Computed values

## Be4IrGa (space group F-43m)
DFT (PBEsol) results
remark: doubtful: the gap is so narrow that the bands may be inverted
conduction-band effective mass: 0.13 m_0

## NaSc2BiO6 (space group R3)
r2SCAN meta-GGA results
conduction-band effective mass: 0.73 m_0

## BeS<sub>4</sub>Zn<sub>3</sub> (space group P-43m)
r2SCAN+D3(BJ)-ATM results
conduction-band effective mass: 0.26 m_0

## Rb2NaRhI6 (space group P-3m1)
DFT-LDA results
remark: doubtful
conduction-band effective mass: 0.62 m_0

## AlOPZn (space group Pca2<sub>1</sub>)
r2SCAN meta-GGA results
conduction-band effective mass: 0.26 m_0

## Ag<sub>2</sub>Al<sub>2</sub>S<sub>3</sub>Se (space group C2)
DFT (PBEsol) results
conduction-band effective mass: 0.19 m_0

## Al<sub>4</sub>As<sub>2</sub>PSb (space group I-42m)
rMGGAC results
conduction-band effective mass: 0.31 m_0

## MgS<sub>5</sub>SeZn<sub>5</sub> (space group Cm)
DFT-LDA results
conduction-band effective mass: 0.16 m_0

## AlAs<sub>4</sub>In<sub>2</sub>Sc (space group R3m)
DFT-LDA results
conduction-band effective mass: 0.07 m_0

## Cl<sub>5</sub>Cs<sub>2</sub>ISi (space group I4mm)
HSE06 hybrid DFT results
conduction-band effective mass: 0.62 m_0

## Cl<sub>6</sub>CsLiTe (space group P312)
DFT-LDA results
conduction-band effective mass: 1.45 m_0

## In5P3As2 (space group I-4m2)
r2SCAN meta-GGA results
conduction-band effective mass: 0.04 m_0

## ScInAu2O6 (space group P2/m)
AM05 results
conduction-band effective mass: 2.63 m_0

## RbLiWO4 (space group I-4)
DFT (PBEsol) results
conduction-band effective mass: 0.67 m_0

## Cd<sub>3</sub>Mg<sub>3</sub>S<sub>4</sub>Te<sub>2</sub> (space group P3m1)
DFT (PBEsol) results
conduction-band effective mass: 0.15 m_0

## Cu<sub>3</sub>FrS<sub>2</sub> (space group P-3m1)
r2SCAN+SOC results
conduction-band effective mass: 0.45 m_0